DFT results

Ni2LuB2C (space group I4/mmm, #139), r2SCAN-optimized geometry
functional: LAK
ballistic-limit conductance per cross-sectional area, current crossing the (001) plane: 0.727 ×10¹⁵ S/m²
ballistic-limit conductance per cross-sectional area, current crossing the (100) plane: 0.729 ×10¹⁵ S/m²
ballistic-limit conductance per cross-sectional area, current crossing the (110) plane: 0.794 ×10¹⁵ S/m²
ballistic-limit conductance per cross-sectional area, current crossing the (101) plane: 0.744 ×10¹⁵ S/m²
ballistic-limit conductance per cross-sectional area, current crossing the (111) plane: 0.788 ×10¹⁵ S/m²

Cu4Lu3Ge4 (space group Immm, #71), r²SCAN geometry, a < b < c setting
functional: HSE06
ballistic-limit conductance per cross-sectional area, current crossing the (001) plane: 0.190 ×10¹⁵ S/m²
ballistic-limit conductance per cross-sectional area, current crossing the (100) plane: 0.294 ×10¹⁵ S/m²
ballistic-limit conductance per cross-sectional area, current crossing the (010) plane: 0.222 ×10¹⁵ S/m²
ballistic-limit conductance per cross-sectional area, current crossing the (110) plane: 0.291 ×10¹⁵ S/m²
ballistic-limit conductance per cross-sectional area, current crossing the (101) plane: 0.291 ×10¹⁵ S/m²
ballistic-limit conductance per cross-sectional area, current crossing the (011) plane: 0.228 ×10¹⁵ S/m²

Sc3RuC4 (space group Immm), r2SCAN structure, axes a < b < c
functional: r2SCAN
remark: the lattice has imaginary phonons at 295 K in one or more functionals
ballistic-limit conductance per cross-sectional area, current crossing the (111) plane: 0.368 ×10¹⁵ S/m²

BaAu2In2 (space group Pnma), r2SCAN structure, axes b < a < c
functional: HSE06
ballistic-limit conductance per cross-sectional area, current crossing the (001) plane: 0.292 ×10¹⁵ S/m²
ballistic-limit conductance per cross-sectional area, current crossing the (100) plane: 0.329 ×10¹⁵ S/m²
ballistic-limit conductance per cross-sectional area, current crossing the (010) plane: 0.478 ×10¹⁵ S/m²
ballistic-limit conductance per cross-sectional area, current crossing the (110) plane: 0.461 ×10¹⁵ S/m²
ballistic-limit conductance per cross-sectional area, current crossing the (101) plane: 0.329 ×10¹⁵ S/m²
ballistic-limit conductance per cross-sectional area, current crossing the (011) plane: 0.461 ×10¹⁵ S/m²

SnCa (space group Cmcm, #63), after r2SCAN structural relaxation, unit cell with c < a < b
functional: LAK
ballistic-limit conductance per cross-sectional area, current crossing the (001) plane: 0.274 ×10¹⁵ S/m²
ballistic-limit conductance per cross-sectional area, current crossing the (100) plane: 0.230 ×10¹⁵ S/m²
ballistic-limit conductance per cross-sectional area, current crossing the (010) plane: 0.180 ×10¹⁵ S/m²
ballistic-limit conductance per cross-sectional area, current crossing the (110) plane: 0.233 ×10¹⁵ S/m²
ballistic-limit conductance per cross-sectional area, current crossing the (101) plane: 0.265 ×10¹⁵ S/m²
ballistic-limit conductance per cross-sectional area, current crossing the (011) plane: 0.264 ×10¹⁵ S/m²

costibite CoSbS, r²SCAN geometry, a < b < c setting
functional: PBEsol
remark: it has a gap, or nearly one, in some functional, so may be no metal
ballistic-limit conductance per cross-sectional area, current crossing the (111) plane: 0.0864 ×10¹⁵ S/m²

Ti3SiC2 MAX phase, r2SCAN-optimized geometry
functional: r2SCAN
ballistic-limit conductance per cross-sectional area, current crossing the (0001) plane: 0.473 ×10¹⁵ S/m²
ballistic-limit conductance per cross-sectional area, current crossing the (10-10) plane: 0.468 ×10¹⁵ S/m²
ballistic-limit conductance per cross-sectional area, current crossing the (11-20) plane: 0.471 ×10¹⁵ S/m²
ballistic-limit conductance per cross-sectional area, current crossing the (10-11) plane: 0.479 ×10¹⁵ S/m²

Pd2Sb (space group Cmc21), r2SCAN structure, axes a < c < b
functional: r2SCAN
ballistic-limit conductance per cross-sectional area, current crossing the (111) plane: 0.279 ×10¹⁵ S/m²

Sn2Au2Ba (space group P4/nmm, #129), r2SCAN-optimized geometry
functional: LAK
ballistic-limit conductance per cross-sectional area, current crossing the (001) plane: 0.284 ×10¹⁵ S/m²
ballistic-limit conductance per cross-sectional area, current crossing the (100) plane: 0.542 ×10¹⁵ S/m²
ballistic-limit conductance per cross-sectional area, current crossing the (110) plane: 0.525 ×10¹⁵ S/m²
ballistic-limit conductance per cross-sectional area, current crossing the (101) plane: 0.522 ×10¹⁵ S/m²
ballistic-limit conductance per cross-sectional area, current crossing the (111) plane: 0.513 ×10¹⁵ S/m²

Ni2HfGa (space group Fm-3m), r2SCAN structure
functional: r2SCAN
ballistic-limit conductance per cross-sectional area, current crossing the (001) plane: 0.667 ×10¹⁵ S/m²
ballistic-limit conductance per cross-sectional area, current crossing the (110) plane: 0.733 ×10¹⁵ S/m²
ballistic-limit conductance per cross-sectional area, current crossing the (111) plane: 0.781 ×10¹⁵ S/m²

Sr5Sn3 (space group I4/mcm), r2SCAN structure
functional: LAK
remark: the structure isn't fully relaxed; its Fermi surface is small, so slight doping could change this greatly
ballistic-limit conductance per cross-sectional area, current crossing the (001) plane: 0.0158 ×10¹⁵ S/m²
ballistic-limit conductance per cross-sectional area, current crossing the (100) plane: 0.0233 ×10¹⁵ S/m²
ballistic-limit conductance per cross-sectional area, current crossing the (110) plane: 0.0236 ×10¹⁵ S/m²
ballistic-limit conductance per cross-sectional area, current crossing the (101) plane: 0.0226 ×10¹⁵ S/m²
ballistic-limit conductance per cross-sectional area, current crossing the (111) plane: 0.0232 ×10¹⁵ S/m²

CaZn2 (space group Imma), r2SCAN structure, axes a < b < c
functional: r2SCAN
ballistic-limit conductance per cross-sectional area, current crossing the (111) plane: 0.500 ×10¹⁵ S/m²